- In2GaAs3 (Imm2), (100) surface, 8.5 Å film: PBE EA 4.0 eV
- hexagonal close-packed Re(11-20) slab, 8.3 Å slab: r2SCAN+SOC theoretical band-gap energy 0.0 eV [measured: bulk Re (P63/mmc): band gap 0 eV (a metal, no gap)]